Calculated properties

formula	space group	case	functional	strain energy Es [meV/atom]	mean biaxial stress (tension positive) [GPa]
InSc3O6	R3	+2% biaxial strain in the (0001) plane	DFT (PBEsol)	10.18	6.777